Simulation summary

rhombohedral Cu7Al6 (R-3m, #166), (10-11)-oriented surface, film thickness 12.4 Å; r2SCAN+D3(BJ); specific surface energy 1.70 J/m^2
MgSnO2 (Aem2), neutral O interstitial, 32-atom cell, from the pure elements; HSE06+D3(BJ) (remark: doubtful: it includes the strain energy of another functional's geometry); E_form -0.65 eV
tetragonal HfCoPt2 (I4/mmm, #139), (100)-oriented surface, film thickness 3.9 Å; HSE06 hybrid DFT; DOS within ~0.2 eV of E_F 0.369 states/eV per atom; spin polarization near the Fermi level 11.67 %; largest local spin magnetic moment μ_spin 2.310 Bohr magnetons
tetragonal WPt6Cu (P4/mmm, #123); HSE06 hybrid DFT; DOS within ~0.4 eV of E_F 0.442 states/eV per atom
monoclinic Sc3FeSi3 (C2/m, #12), point defect Co_Fe, site fraction 1/6; mBEEF (remark: doubtful: it includes the strain energy of another functional's geometry); energy of substitution -0.59 eV
Ag2AsS3 (Imm2), (010) surface, 11.4 Å film; DFT (PBEsol); DOS within ~0.2 eV of E_F 0.351 states/eV per atom
tetragonal TaRh4Al5 (P4/mmm, #123), (110)-oriented surface, film thickness 6.2 Å; DFT (PBEsol); specific surface energy 2.19 J/m^2
trigonal BaRuV2O8 (P-3m1, #164), (10-10)-oriented surface, film thickness 9.5 Å; HSE06 hybrid DFT; magnetization M 0.17 μB/atom
monoclinic ScAs3S6 (P2_1/m, #11); TASK; calculated maximum bandgap in the neighbourhood of the Fermi energy 1.170 eV; calculated ε(lowest unoccupied) − ε(highest occupied) 1.170 eV
LaCoSb2 (P4/nmm), (100) surface, 6.5 Å film; HSE06 hybrid DFT; electron work function 4.01 eV
Y2BiTe (R-3m), (11-20) surface, 10.9 Å film; MACE-MPA-0 (machine-learned potential); specific surface energy 0.70 J/m^2
monoclinic AgFeZr2F11 (C2/m, #12), point defect Y_Zr, site fraction 1/4; r2SCAN meta-GGA; calculated maximum bandgap in the neighbourhood of the Fermi energy 0.910 eV; calculated ε(lowest unoccupied) − ε(highest occupied) 0.000 eV
orthorhombic BeHgS2 (Pmn2_1, #31); PET-OMat-S (machine-learned potential) (remark: without LO-TO splitting); highest phonon wavenumber at q = 0 (without LO–TO splitting) 543 cm⁻¹
ThC, (001) film, about 8 Å thick, with Nb for the outermost Th; DFT (PBEsol); electron work function 4.35 eV
MgSc2Sn2 (P4/mbm); MGGAC; DOS within ~0.4 eV of E_F 0.402 states/eV per atom
orthorhombic TiNi2Cu (Pmmn, #59), (100)-oriented surface, film thickness 4.2 Å; HSE12s; calculated bandgap energy 0.00 eV